Task: estimate the r²SCAN result for double perovskite Ba₂InSbO₆.
Answer: calculated least direct gap 1.66 eV

Task: estimate the r²SCAN result for monoclinic Sr₃SnSe₂S₂ in Cm.
Answer: volume 29 Å³/atom

Q: What does r²SCAN give for monoclinic Li₃(N₃)Br₂ in C2?
A: The density is 2.50 g/cm³.

Q: What does r2SCAN+rVV10 give for β-SnSe in Cmcm?
A: The density is 6.21 g/cm³, the energy above competing phases is 20 meV/atom and the cohesive energy is 3.54 eV/atom.
Experimentally, SnSe (Pnma) has a cohesive energy of 619 kJ/mol (heats of formation). Experimentally, SnSe (orthorhombic distorted rock salt, Pnma) has a density of 6.18 g/cm³ (300 K).

Task: estimate the r2SCAN, of the electrons alone result for LiSrP in P63/mmc.
Answer: refractive index 2.641 and birefringence 0.240

Task: estimate the r²SCAN result for monoclinic rubidium palladium copper telluride (Rb₃Pd₂CuTe₂) in C2/m.
Answer: density 5.43 g/cm³, energy above competing phases 145 meV/atom and cohesive energy 3.00 eV/atom

Task: estimate the r²SCAN result for rhombohedral Th₆Si₅Te₃ in R3̄m.
Answer: density 8.51 g/cm³, energy above competing phases 5 meV/atom, cohesive energy 5.73 eV/atom and states at Fermi level 0.42 per eV per atom

Task: estimate the r²SCAN result for rhombohedral rubidium hexafluorobromate in R3̄.
Answer: volume 16 Å³/atom

Task: estimate the the Bethe-Salpeter equation (on r2SCAN's bands) result for Cs4(N3)(OCN)3 in Pm.
Answer: binding energy of the lowest singlet exciton by the Bethe-Salpeter equation 3.026 eV, separation of the first bright exciton from the lowest singlet 2388 meV, total oscillator strength of the first bright exciton 0.18 per nm³, best-polarised oscillator strength of the first bright exciton 0.5 per nm³ and height of the lowest singlet exciton above the lowest triplet 957.5 meV

Task: estimate the r²SCAN result for K3RhGe in P4/nmm.
Answer: least plasma energy over polarisations 2.30 eV, share of sunlight that a flat surface absorbs 50 %, plasmonic quality −ε1/ε2 at 633 nm 0.36, reflectance at 633 nm 41 %, transmittance of daylight through a film 10 nm thick 63 % and contrast of the reflectance between polarisations at 633 nm 7 points

Task: estimate the optB86b-vdW result for SiBr2 in Pnma.
Answer: formation energy -0.6 eV/atom

Task: estimate the at 0 K, r2SCAN result for rhombohedral calcium lead molybdenum oxide (Ca₂PbMoO₆) in R3.
Answer: largest clamped Pockels coefficient r 31.76 pm/V, clamped n³r in the best direction 343.7 pm/V and largest clamped n³r over the permittivity along the field 8.38 pm/V

Q: What does GGA-PBE give for tetragonal Zr₃In intermetallic in I4/mmm?
A: The formation energy is -0.2 eV/atom.

Q: What does r2SCAN+rVV10 give for monoclinic ScTeCl in C2/m?
A: The volume is 28 Å³/atom.

Task: estimate the HSE06+D3 result for double perovskite Cs2NaScCl6 in Fm-3m.
Answer: calculated least direct gap 5.59 eV and density 3.25 g/cm³

Task: estimate the r2SCAN+rVV10, for the best-conducting or the mean polarisation result for trigonal indium tantalum fluoride (In₃TaF₆) in P3̄1m.
Answer: energy of the lowest plasmon for the best-conducting or the mean polarisation 5.32 eV

Task: estimate the a learned potential (on structures that it relaxed and DFT didn't) result for rhombohedral rubidium sodium magnesium fluoride (RbNa₃Mg₄F₁₂) in R3 (ion: Na, by: vacancy, directions: 1).
Answer: migration barrier for Na by vacancies along the easiest path, by a learned potential 1.06 eV

Task: estimate the r2SCAN+rVV10 result for tetragonal cesium telluride (Cs₃Te) in I4̄2m.
Answer: volume 60 Å³/atom

Q: What does r2SCANh give for NiCr2Se2S2 in C2/m?
A: The band gap by r2SCANh is 1.20 eV and the excess of the least direct gap over the band gap by r2SCANh is 0.48 eV.

Q: What does r2SCAN+rVV10 with independent particles and r2SCAN+rVV10's gap give for rhombohedral sodium mercury phosphide (Na₄HgP₂) in R3̄m?
A: The electronic permittivity by independent particles is 6.37 and the spread of the onset of absorption between polarisations is 0.17 eV.

Q: What does r2SCAN+rVV10 give for Pt3ZnAl5 in I-4m2?
A: The density is 8.52 g/cm³, the energy above competing phases is 62 meV/atom, the cohesive energy is 5.14 eV/atom and the states at Fermi level is 0.38 per eV per atom.

Task: estimate the r²SCAN result for orthorhombic PdCuZn intermetallic in Cmmm.
Answer: volume 13 Å³/atom

Task: estimate the GGA-PBEsol result for orthorhombic sodium beryllium tantalum oxide (NaBeTaO₄) in Pnma (remark: without LO-TO splitting).
Answer: highest zone-center phonon frequency 1011 cm-1

Q: What does r2SCAN+rVV10 give for tetragonal KSn₂I₄Br in I4/mcm?
A: The density is 5.01 g/cm³, the energy above competing phases is 0 meV/atom and the cohesive energy is 2.78 eV/atom.